## 2H-stacked MoTe$_{2}$ (P63/mmc) in which antimony substitutes for 1% of the tellurium atoms (impurity density 2.6×10²⁰ cm⁻³), layered bulk crystal, periodic neutral dopants, pristine r2SCAN+rVV10 cell, no SOC
TASK on r²SCAN+rVV10 geometries results
remark: not checked against measurements
spectral weight retained by the unfolded band at E$_{F}$: 70 %
fraction of the band's weight on antimony at the Fermi surface: 6.1 %
projected weight of the undoped band on the atom to be replaced, at the Fermi surface: 0.3 %